r2SCAN+rVV10 shifted to the HSE06 gap predicts that PdSe<sub>2</sub>Br<sub>6</sub> (#2) has a refractive index n at 20° from [100] (λ = 589 nm) of 2.35, a n(589 nm) nearly ⊥ ab of 2.81 and a n (λ = 589 nm, E at 17° to b) of 3.05.

r2SCAN shifted to the HSE06 gap predicts that BaPdNpO<sub>6</sub> (#163) has a RI at 589 nm (polarization ⊥ c) of 2.39 and a n (E ∥ c, λ = 589 nm) of 2.14.

r2SCAN shifted to the HSE06 gap gives NaAuO<sub>2</sub> (#63) a refractive index for 589 nm light polarised parallel to the a-axis of 1.75, a real part of the refractive index for E ∥ b at 589 nm of 2.19 and a n (E ∥ c, λ = 589 nm) of 2.33.

r2SCAN+rVV10 shifted to the HSE06 gap gives C24H30N4O6P2 (P-1) a n (λ = 589 nm, E at 3° to c) of 1.71, a refractive index n at 30° from [100] (λ = 589 nm) of 1.78 and a n (λ = 589 nm, E at 52° to b) of 2.04.